Simulation summary

- ScTeSe [Cmcm]: r2SCAN+rVV10 volume 26.6 Å³ per atom
- InSb3S6 [P21/m], sheet, 1 layer: PET-OMAD-S+D3(BJ) (machine-learned potential) enthalpy of formation -0.29 eV per atom
- Al1 Au2 Y3 [P4/mmm], neutral B(i) defect, 24-atom supercell: DFT-HSE06 electronic DOS in a window of about ±0.4 eV centered on the Fermi energy 0.446 states/eV per atom
- Ca1 Fe4 O12 Sr3 [Amm2], neutral Va(Sr) defect (site 1 of 3), 40-atom supercell: DFT-r2SCAN electronic DOS in a window of about ±0.4 eV centered on the Fermi energy 0.205 states/eV per atom, spin polarization P close to the Fermi level -6.39 %, maximum spin magnetic moment on a single atom 3.187 Bohr magnetons